Computed values

CHOH* → COH* + H* on Ru(10-15) / r2SCAN+rVV10//rev-vdW-DF2 (remark: not checked against measurements) / energy of reaction with all species adsorbed separately -0.65 eV
Langmuir–Hinshelwood step cyclo[C(CHCH₃)CHCHCHCHCH](a) + O(a) → cyclo[C(CHCH₂)CHCHCHCHCH](a) + OH(a) over Mo(111) / optB88-vdW//rev-vdW-DF2 (remark: not checked against measurements) / energy of reaction with all species adsorbed separately 0.37 eV